First-principles data

tetragonal WTiRb2N4 in I-4, (001) biaxial strain, ε = -1%; HISS+SOC; calculated lowest direct bandgap: 3.385 eV; reciprocal of the direction-averaged inverse hole effective mass: 0.665 m_e; E(ε) − E(0): 1.174 meV/atom; average in-plane stress (tensile positive): -1.041 GPa
MgHg3S2Se2 in R3m, +2% biaxial strain in the (0001) plane; HSE; calculated lowest direct bandgap: 0.474 eV